Computed values

tetragonal Ba2 Ni1 Rh1 Si2 (P-4m2); r²SCAN+rVV10; out-of-plane distance between a layer's outermost nuclei 5.78 angstrom; monolayer strain on release from the crystal 0.2 %; interlayer d-spacing of the bulk 10.14 angstrom; distance of closest approach between atoms of different layers 5.04 angstrom
monoclinic As1 P1 (P2/m); r²SCAN+rVV10; out-of-plane distance between a layer's outermost nuclei 2.35 angstrom; interlayer d-spacing of the bulk 5.58 angstrom; distance of closest approach between atoms of different layers 3.25 angstrom
NiMnTe2 (P21/c); r²SCAN+rVV10; out-of-plane distance between a layer's outermost nuclei 4.39 angstrom; interlayer d-spacing of the bulk 7.16 angstrom; distance of closest approach between atoms of different layers 3.92 angstrom
orthorhombic At1 Lu1 S1 (Pmmn); r²SCAN+rVV10; out-of-plane distance between a layer's outermost nuclei 6.70 angstrom; interlayer d-spacing of the bulk 9.38 angstrom; distance of closest approach between atoms of different layers 4.29 angstrom
trigonal La2 Rh1 (P-3m1); r²SCAN+rVV10; out-of-plane distance between a layer's outermost nuclei 2.94 angstrom; monolayer strain on release from the crystal 1.6 %; interlayer d-spacing of the bulk 6.62 angstrom; distance of closest approach between atoms of different layers 4.27 angstrom
triclinic Co(C4H6N8)(N3)2 (P-1); r²SCAN+rVV10; out-of-plane distance between a layer's outermost nuclei 2.98 angstrom; interlayer d-spacing of the bulk 4.00 angstrom; distance of closest approach between atoms of different layers 2.43 angstrom
tetragonal Fe1 Ni1 Se2 (P-4m2); r²SCAN+rVV10; out-of-plane distance between a layer's outermost nuclei 2.98 angstrom; interlayer d-spacing of the bulk 5.53 angstrom; distance of closest approach between atoms of different layers 3.66 angstrom
IrPtBi4 (P2/m); r²SCAN+rVV10; out-of-plane distance between a layer's outermost nuclei 2.77 angstrom; interlayer d-spacing of the bulk 5.78 angstrom; distance of closest approach between atoms of different layers 3.48 angstrom
LaOI (P4/nmm); r²SCAN+rVV10; out-of-plane distance between a layer's outermost nuclei 6.16 angstrom; monolayer strain on release from the crystal -0.3 %; interlayer d-spacing of the bulk 9.14 angstrom; distance of closest approach between atoms of different layers 4.22 angstrom
triclinic As2 F12 Ra1 (P1); r²SCAN+rVV10; out-of-plane distance between a layer's outermost nuclei 7.55 angstrom; interlayer d-spacing of the bulk 9.12 angstrom; distance of closest approach between atoms of different layers 2.76 angstrom
monoclinic Al1 Ga2 Te3 (C2/m); r²SCAN+rVV10; out-of-plane distance between a layer's outermost nuclei 5.40 angstrom; interlayer d-spacing of the bulk 7.55 angstrom; distance of closest approach between atoms of different layers 4.01 angstrom
monoclinic rhodium(III) bromide (C2/m); r²SCAN+rVV10; out-of-plane distance between a layer's outermost nuclei 2.81 angstrom; monolayer strain on release from the crystal 0.0 %; interlayer d-spacing of the bulk 6.02 angstrom; distance of closest approach between atoms of different layers 3.76 angstrom
monoclinic C4H2O4Pb (P2_1/c); r²SCAN+rVV10; out-of-plane distance between a layer's outermost nuclei 9.47 angstrom; interlayer d-spacing of the bulk 9.07 angstrom; distance of closest approach between atoms of different layers 2.31 angstrom
monoclinic Cs1 H4 I3 (C2/m); r²SCAN+rVV10; out-of-plane distance between a layer's outermost nuclei 5.97 angstrom; interlayer d-spacing of the bulk 7.91 angstrom; distance of closest approach between atoms of different layers 3.32 angstrom
YBiOS2 (P4/nmm); r²SCAN+rVV10; out-of-plane distance between a layer's outermost nuclei 10.92 angstrom; monolayer strain on release from the crystal -0.2 %; interlayer d-spacing of the bulk 13.93 angstrom; distance of closest approach between atoms of different layers 3.39 angstrom
SrMnC (P4/nmm); r²SCAN+rVV10; out-of-plane distance between a layer's outermost nuclei 5.31 angstrom; monolayer strain on release from the crystal -0.6 %; interlayer d-spacing of the bulk 9.01 angstrom; distance of closest approach between atoms of different layers 4.40 angstrom